We ran RPBE on the fluorine-containing Σ = 5 (001) twist boundary in face-centred cubic Cu (number of solute atoms per unit GB area = 1.56 nm⁻²) (remark: the same calculation in r2SCAN missed its lab check) and found that its E_seg at the most stable site (reference: most stable site in bulk Cu, negative = bound) is -0.64 eV.
When Mn transport along the coincidence interface of Cu(111) with TaN(0001) of WC type, Ta-terminated (surface cell ratio 4:3, misorientation 30°, ε1 = -0.6% and ε2 = -0.6% in TaN) is calculated with RPBE (remark: the same calculation in r2SCAN missed its lab check; an idealized interface), the segregation energy, E_seg, with respect to the most stable bulk site in Cu (negative for attraction) is -0.13 eV.